Computed values

LAK on r2SCAN geometries gives an O atom (bonded to 3 In; 3.43 Å from the defect) at an O vacancy (charge 0; the missing O was bonded to 4 In; nearest metals In at 2.0 Å, In at 2.0 Å, In at 2.5 Å, In at 3.0 Å and Zn at 3.4 Å) in amorphous 10:1:1 indium-gallium-zinc oxide (remark: such values missed their lab check; a learned potential made the glass; it may ionize in a larger cell) a quadrupole coupling C_Q of ¹⁷O of 5.83 MHz.